First-principles data

When SiH2I2 adsorbed on Ni-terminated δ-Ni2Si(100) (axes b < a < c) precovered with 22.9 Ni per nm² (1.05 nm² of surface per periodic cell) is calculated with r²SCAN+rVV10//rev-vdW-DF2 (remark: the same calculation in rev-vdW-DF2 missed its lab check on clean surfaces; may include the slab's own magnetism; it may split as it lands), the adsorption energy E_ads (negative = bound) is -1.64 eV. When PH3 at the H-terminated 4H-SiC(000-1) surface, one H atom per topmost C (non-dissociative adsorption, θ = 1.02 nm⁻²) is calculated with r²SCAN+rVV10 (remark: not checked against measurements), the adsorption energy (negative if bound) is -0.15 eV.